Calculations on LaSm2Th4N7 (space group P63/mmc) with r²SCAN yield a width of the clear window above the lowest plasmon of 0.00 eV, a width of the hyperbolic range of photon energy of 0.00 eV, a chroma C* of 39, a lightness L* of 46, a redness a* of 39 and a yellowness b* of -1.

With r²SCAN, we obtain for Ti3Nb3W2O16 (space group C2) a width of the clear window above the lowest plasmon of 0.00 eV, a width of the hyperbolic range of photon energy of 0.11 eV, a chroma C* of 12, a lightness L* of 48, a redness a* of 1 and a yellowness b* of -11.

With r²SCAN, we obtain for SrWO2N (space group Pmma) a width of the clear window above the lowest plasmon of 1.50 eV, a width of the hyperbolic range of photon energy of 0.48 eV, a chroma C* of 34, a lightness L* of 64, a redness a* of 20 and a yellowness b* of 28.

With r²SCAN+rVV10, we obtain for Li5Mg2Cu4Ge4 (space group F-43m) a width of the clear window above the lowest plasmon of 0.00 eV, a width of the hyperbolic range of photon energy of 0.00 eV, a chroma C* of 41, a lightness L* of 47, a redness a* of 27 and a yellowness b* of -31.